PET-OMAD-S (machine-learned potential) predicts that Cd2CaCs2Se4 (#12) (biaxially strained by -3% in the (010) plane) has a strain energy of 8.232 meV atom⁻¹ and a mean biaxial stress (tension positive) of -1.472 GPa.
MACE-MPA-0 (machine-learned potential) gives SnTiCaBaO6 (#216) an enthalpy of formation of -2.74 eV/atom.